Q: What does ωB97X-D3(BJ) give for gaseous SnF4(OH2) (name: aquatetrafluorotin)?
A: The θ_max(F–Sn–O) is 174 deg.